DFT results

Task: estimate the vdW-DF3-opt1 result for the (101) Ba3Y2O6 surface (I4/mmm) (12.8 Å thick).
Answer: CBM depth below vacuum 1.69 eV

Q: What does PBEsol+D3(BJ) give for the (100) surface of Sr4SbTe2Cl (I4/mmm) (9.8 Å film)?
A: The CBM depth below vacuum is 1.85 eV.

Task: estimate the PBEsol result for the (11-20) YCuSe2 surface (P3m1) (4.0 Å thick).
Answer: CBM depth below vacuum 3.25 eV

Q: What does PBEsol give for the (001) Ba2SnTe3 surface (C2/c) (18.1 Å thick)?
A: The CBM depth below vacuum is 2.50 eV.